Calculated properties

| Compound | Space group | Method | Result |
|---|---|---|---|
| orthorhombic Sc6Ru5Al | Immm | r²SCAN | average Bader charge of Sc 1.47 e; average Bader charge of Ru -1.65 e; average Bader charge of Al -0.58 e |
| Th6Cd23 | Fm-3m | r²SCAN | N(E_F) 0.41 per eV per atom |